DFT results

4H-SiC, Zr incorporated on the Si sublattice (Zr_Si), on the 2a site with 4 C neighbours at a mean 1.88 Å
functional: DD-RSH-CAM
only stable charge state: 0.00 e

wurtzite GaN with 16.7% Ca and 16.7% Si on the cation sublattice, (0001) film at -2% biaxial strain, one quasi-random Ga32Ca8Si8N48 cell
functional: r²SCAN
remark: not checked against measurements
static dielectric constant perpendicular to c at fixed strain: 10.10
static dielectric constant along c at fixed strain: 12.26